Simulation summary

[HISS] thallium(I) astatide(001) [Fm-3m, #225], 14.0 Å thick film (remark: doubtful: it includes the strain energy of another functional's geometry): E_surf = 0.08 J/m^2
[r2SCAN+SOC] face-centered cubic iridium(311), 6.9 Å thick film: density of states within about 0.2 eV of the Fermi energy = 1.189 states/eV per atom
[HSE06] K6Fe2O5 [Cm, #8], Va_K^0 (4-fold site), 26-atom simulation cell (remark: doubtful: a label or description may not fit the structure that was computed): average outward relaxation of the first-neighbor shell around the defect = -0.017 Å
[MACE-MPA-0 (machine-learned potential)] CeFe2P2(100) [I4/mmm, #139], 5.7 Å thick film: E_surf = 1.81 J/m^2
[r2SCAN] Ti6O(010) [Cmmm, #65], 8.1 Å thick film: density of states within about 0.2 eV of the Fermi energy = 1.194 states/eV per atom
[HSE06] Ca2MgAsSb [Cmc21, #36], Na_Ca (9-fold site), 1-in-12 replacement: calculated largest gap near E_F = 1.604 eV, calculated energy separation between the highest filled and lowest empty states = 0.000 eV
[HSE06] Ni3Au3InSn5 [P3m1], neutral Ni vacancy (site 1 of 3), 36-atom cell: density of states within about 0.4 eV of the Fermi energy = 0.356 states/eV per atom
[r2SCAN] HfTa3WC5(110) [I4mm, #107], 8.9 Å thick film: E_surf = 1.50 J/m^2